Computed values

Task: estimate the r²SCAN+rVV10 result for the band of the Si-Cl stretch of Cl bonded to Si (mixed with the symmetric Mo-Si stretch of Si bonded to Cl and three Mo; one mode per cell) at the reacting site after the step SiH2Cl2 → SiH2Cl* + Cl* on uncovered (110) face of molybdenum (cell covering 1.1 square nanometres) (remark: such values missed their lab check in r2SCAN+rVV10; the product may have lower forms).
Answer: ν̃_harm 587 cm⁻¹ and harmonic frequency of the deuterated isotopologue (D replacing H) 585 cm⁻¹

Task: estimate the rev-vdW-DF2 result for the band of the symmetric C-H stretch of CH2 bonded to two C (2 modes per cell) at the reacting site after the step Ru(EtCp)2 → C14H17Ru* + H* (Ru(EtCp)2 dissociates at a C-H bond of an ethyl's CH3) on uncovered (111) face of iridium (cell covering 1.0 square nanometres) (remark: such values missed their lab check in r2SCAN+rVV10; the product may have lower forms).
Answer: intensity-weighted centroid of the harmonic frequencies 2887 cm⁻¹

Task: estimate the r²SCAN+rVV10 result for the band of the bend of CH bonded to two C and Hf (the 2nd highest in wavenumber of 5 such; 2 modes per cell) at the reacting site after the step O-Hf(C5H5)2Cl* + H2O → O-Hf(C5H5)2(OH)* + HCl (earlier: HfCp2Cl2 binds at O-H and loses Cl as HCl) on α-cristobalite SiO2(101) with 4.9 single silanols per nm² (1.6 nm² cell) (remark: such values missed their lab check in r2SCAN+rVV10; the product may have lower forms).
Answer: intensity-weighted centroid of the harmonic frequencies 1290 cm⁻¹ and harmonic frequency of the deuterated isotopologue (D replacing H) 1011 cm⁻¹

Q: What does r²SCAN+rVV10 give for the band of the rock of CH3 bonded to Si (the higher in wavenumber of 2 such; 3 modes per cell) at the reacting site after the step O-H* + SiMe3(NMe2) → O-SiMe3* + HNMe2 on hydroxylated m-ZrO$_2$(-111) surface at a bridging OH coverage of 4.5 nm⁻² (cell covering 1.3 square nanometres) (remark: such values missed their lab check in r2SCAN+rVV10; the product may have lower forms)?
A: The intensity-weighted centroid of the harmonic frequencies is 855 cm⁻¹ and the harmonic frequency of the deuterated isotopologue (D replacing H) is 736 cm⁻¹.